At the DFT-r2SCAN level, Cd-doped wurtzite ZnO with Cd on 4.17% of cation sites (stress-free, one quasi-random Zn46Cd2O48 cell) (remark: the same calculation in HSE06 missed its lab check) shows a computed band gap (counting any defect levels) of 1.17 eV.

At the HSE06 on r²SCAN+rVV10 geometries level, zinc blende AlN with Zn on 2.08% of the cation sites and O on 2.08% of the anion sites (stress-free, one quasi-random Al47ZnN47O cell) (remark: this method missed its lab check) shows a computed band gap (counting any defect levels) of 4.22 eV.

At the HSE06 on r²SCAN+rVV10 geometries level, Sr-doped polar orthorhombic ZrO$_{2}$ (Pca2₁) with Sr on 3.12% of cation sites and charge-compensating vacancies on 1.56% of O sites ((111) film at +2% biaxial strain, one quasi-random Zr31SrO63 cell) (remark: not checked against measurements) shows a computed band gap (counting any defect levels) of 5.07 eV.

According to HSE06 on r²SCAN+rVV10 geometries, tetragonal (P42/nmc) HfO2 with Ti on 6.25% of the cation sites (clamped to the polar phase's (001) plane at -3% biaxial strain, in its own lowest orientation, one quasi-random Hf30Ti2O64 cell) (remark: not checked against measurements; the tetragonal cell is distorted, and is tetragonal only on average) has a computed band gap (counting any defect levels) of 5.22 eV.

At the DFT-r2SCAN level, AlN (wurtzite), Zn content 16.7% and V content 8.33% of cation sites (stress-free, one quasi-random Al36Zn8V4N48 cell) (remark: the same calculation in HSE06 missed its lab check) shows a computed band gap (counting any defect levels) of 0.58 eV.

At the r²SCAN+rVV10 level, monoclinic P21/c HfO$_{2}$ with 6.25% cation-site Gd doping and 1.56% of O sites vacant for charge compensation (clamped to the polar phase's (111) plane at -2% biaxial strain, in its own lowest orientation, one quasi-random Hf30Gd2O63 cell) (remark: not checked against measurements; the monoclinic phase is strongly distorted; 4f levels left out) shows a computed band gap (counting any defect levels) of 4.49 eV.

According to r²SCAN+rVV10, the 180° domain wall on (010) in polar orthorhombic (Pca21) ZrO2 (with the tetragonal pattern reversed and the polar layers in register, which is locally Pbca, strained across the polar axis by 0% along a and +3% along b) (remark: not checked against measurements) has a computed band gap (of a single domain, on the supercell's k-mesh) of 4.31 eV, a computed band gap (with the walls, on the supercell's k-mesh) of 4.19 eV, a valence band edge relative to a single domain's of -0.01 eV and a conduction band edge relative to a single domain's of -0.13 eV.

At the r²SCAN+rVV10 level, 2D NbOBr$_{2}$ (monolayer, NbOI$_{2}$ prototype) (at +1% biaxial strain, relaxed from a polar start) (remark: not checked against measurements) shows a computed band gap of 1.14 eV.

At the HSE06 on r²SCAN+rVV10 geometries level, B-doped wurtzite AlN with B on 16.7% of cation sites ((0001) film at +3% biaxial strain, one quasi-random Al40B8N48 cell, uniform polarization reversal through the layered hexagonal structure) shows a computed band gap (at the transition state) of 4.35 eV.

According to HSE06 on r²SCAN+rVV10 geometries, polar orthorhombic HfO$_{2}$ with Zr substituting for 75% of the cations (stress-free, one quasi-random Zr24Hf8O64 cell, uniform polarization reversal through the tetragonal structure) has a computed band gap (at the transition state) of 5.89 eV.

At the DFT (LDA) level, tetragonal (P42/nmc) Hf0.5Zr0.5O2 with Al on 18.8% of the cation sites and compensating vacancies on 4.69% of the O sites (stress-free, one quasi-random Hf13Zr13Al6O61 cell) (remark: not checked against measurements; the tetragonal cell is distorted, and is tetragonal only on average) shows a computed band gap (counting any defect levels) of 3.74 eV.

According to r²SCAN+rVV10, AlN in the NaCl (B1) structure containing 4.17% calcium and 4.17% silicon on the metal sites (stress-free, one quasi-random Al44Ca2Si2N48 cell) (remark: the same calculation in HSE06 missed its lab check) has a computed band gap (counting any defect levels) of 4.48 eV.

At the HSE06 on r²SCAN+rVV10 geometries level, rutile-structured TiO$_{2}$ with 2 neodymium substituted for titanium and 1 missing oxygen atom per 8 formula units (lowest arrangement found, stress-free, space group P1) (remark: not checked against measurements; the rutile cell is partly reconstructed; 4f levels left out) shows a computed band gap of 4.28 eV.

According to HSE06 on r²SCAN+rVV10 geometries, layered hexagonal (held flat) Al0.75Sc0.25N with Y on 16.7% of the cation sites (clamped to the wurtzite phase's (0001) plane at -1% biaxial strain, one quasi-random Al28Sc12Y8N48 cell) (remark: this method missed its lab check) has a computed band gap (counting any defect levels) of 2.36 eV.

According to DFT (LDA), a bilayer of α-In2Se3-type In2S3 (fourfold side down) in AbBcA CbBaC stacking (sites lettered from the bottom, anions in capitals) (remark: not checked against measurements; rough, as the gap is nearly or fully closed; a layer's own planes slip at some shifts, so it may keep its form only by symmetry; a negative gap means that bands overlap) has a computed band gap of -0.04 eV.

According to HSE06 on r²SCAN+rVV10 geometries, a van der Waals stack of two oppositely oriented ZrSe$_{2}$ monolayers in the AbC AcB arrangement (under a vertical pressure of 1 GPa, sites lettered from the bottom, anions in capitals) (remark: not checked against measurements) has a computed band gap of 1.13 eV.

According to HSE06 on r²SCAN+rVV10 geometries, rutile TiO2 ((001) film strained 25% of the way to the lattice of WO2, space group I-4) (remark: not checked against measurements; its symmetry isn't settled) has a computed band gap of 3.45 eV.

According to DFT-HSE06, GaN (wurtzite), Ca content 25% and Hf content 25% of cation sites (stress-free, one quasi-random Ga24Ca12Hf12N48 cell) (remark: this method missed its lab check) has a computed band gap (counting any defect levels) of 2.44 eV.

According to DFT-PBEsol, monoclinic (P21/c) ZrO2 with Zn on 3.12% of the cation sites and compensating vacancies on 1.56% of the O sites (clamped to the polar phase's (001) plane at -2% biaxial strain, in its own lowest orientation, one quasi-random Zr31ZnO63 cell) (remark: not checked against measurements) has a computed band gap (counting any defect levels) of 3.57 eV.

According to DFT-HSE06, polar orthorhombic (Pca21) ZrO2 with Co on 9.38% of the cation sites and compensating vacancies on 4.69% of the O sites (stress-free, one quasi-random Zr29Co3O61 cell) (remark: not checked against measurements) has a computed band gap (counting any defect levels) of 4.27 eV.

At the DFT (LDA) level, polar orthorhombic ZrO$_{2}$ (space group Pca2_1) with 3.12% of the cations replaced by Lu and 3.12% by Nb (stress-free, one quasi-random Zr30LuNbO64 cell) (remark: not checked against measurements) shows a computed band gap (counting any defect levels) of 3.15 eV.

At the HSE06 on r²SCAN+rVV10 geometries level, wurtzite Al0.67Sc0.33N with O on 6.25% of the anion sites and compensating vacancies on 2.08% of the cation sites (stress-free, one quasi-random Al31Sc16N45O3 cell, lowest unconstrained path found for polarization reversal in 48 formula units) shows a computed band gap (at the transition state) of 4.12 eV.

According to HSE06 on r²SCAN+rVV10 geometries, polar orthorhombic (Pca21) ZrO2 with Gd on 6.25% of the cation sites and compensating vacancies on 1.56% of the O sites ((001) film at -2% biaxial strain, one quasi-random Zr30Gd2O63 cell, uniform polarization reversal with the polar and spacer layers swapping roles) (remark: 4f levels left out) has a computed band gap (at the transition state) of 5.40 eV.

At the DFT (LDA) level, Ruddlesden-Popper Sr$_{2}$TiO$_{4}$ with 1 Sr replaced by K and 1 Ti replaced by Ta per 4 formula units (lowest arrangement found, stress-free, space group Pmm2) (remark: not checked against measurements) shows a computed band gap of 1.86 eV.

According to HSE06 on r²SCAN+rVV10 geometries, polar orthorhombic (Pca21) Hf0.5Zr0.5O2 with Mg on 3.12% of the cation sites and compensating vacancies on 1.56% of the O sites (clamped to the polar phase's (001) plane at +2% biaxial strain, in its own lowest orientation, one quasi-random Zr16Hf15MgO63 cell) (remark: not checked against measurements) has a computed band gap (counting any defect levels) of 5.28 eV.

At the HSE06 on r²SCAN+rVV10 geometries level, antipolar orthorhombic (Pbca) HfO2 with Sr on 9.38% of the cation sites and compensating vacancies on 4.69% of the O sites (stress-free, one quasi-random Hf29Sr3O61 cell) (remark: not checked against measurements) shows a computed band gap (counting any defect levels) of 5.58 eV.

According to DFT-PBEsol, tetragonal P42/nmc Hf$_{0.5}$Zr$_{0.5}$O$_{2}$ with Ge substituting 6.25% of the cations (clamped to the polar phase's (001) plane at +1% biaxial strain, in its own lowest orientation, one quasi-random Hf15Zr15Ge2O64 cell) (remark: not checked against measurements; the tetragonal cell is distorted, and is tetragonal only on average) has a computed band gap (counting any defect levels) of 4.23 eV.

At the DFT (LDA) level, the nonpolar orthorhombic Pbcn polymorph of HfO$_{2}$ at an Cd cation fraction of 3.12% and a compensating O-vacancy site fraction of 1.56% (stress-free, one quasi-random Hf31CdO63 cell) (remark: not checked against measurements) shows a computed band gap (counting any defect levels) of 3.21 eV.

According to DFT (LDA), ZrO$_{2}$ in the tetragonal P42/nmc phase with 3.12% lanthanum and 3.12% tantalum substitution on the cation sublattice (stress-free, one quasi-random Zr30LaTaO64 cell) (remark: not checked against measurements) has a computed band gap (counting any defect levels) of 3.84 eV.

According to HSE06 on r²SCAN+rVV10 geometries, Al$_{0.75}$Sc$_{0.25}$N in the flat-layer P6_3/mmc-type hexagonal structure (planarity imposed), 16.7% of cation sites occupied by La (clamped to the wurtzite phase's (0001) plane at +1% biaxial strain, one quasi-random Al28Sc12La8N48 cell) (remark: this method missed its lab check) has a computed band gap (counting any defect levels) of 2.35 eV.

According to DFT-r2SCAN, rock salt Ga0.75Sc0.25N with Al on 50% of the cation sites (stress-free, one quasi-random Al24Sc12Ga12N48 cell) (remark: the same calculation in HSE06 missed its lab check) has a computed band gap (counting any defect levels) of 2.42 eV.

According to DFT (LDA), GaN (wurtzite), Mg content 12.5% and Zr content 12.5% of cation sites (stress-free, one quasi-random Ga36Mg6Zr6N48 cell) (remark: the same calculation in HSE06 missed its lab check) has a computed band gap (counting any defect levels) of 1.78 eV.